Calculated properties

| Crystal | Case | Functional | E(0/2-) - E_VBM [eV] |
|---|---|---|---|
| zircon-type HfO4Si | substitutional Al impurity at the Si site adjacent to a substitutional Al impurity at the Si site | DFT (r2SCAN) | 0.28 |